Q: What does DFT (r2SCAN) give for a Ga atom (bonded to 4 O; 3.87 Å from the defect) at an O vacancy holding one H (charge +1; as H on metal; the missing O was bonded to 1 In, 1 Ga and 1 Zn; nearest metals Zn at 1.9 Å, In at 2.1 Å, Ga at 2.7 Å, Zn at 3.4 Å and Zn at 3.4 Å) in low-density amorphous InGaZnO4 (5.53 g/cm³) (remark: such values missed their lab check; a learned potential made the glass; includes a lasting rearrangement of the glass)?
A: The C_Q(⁷¹Ga) is 16.6 MHz and the EFG asymmetry parameter η is 0.54.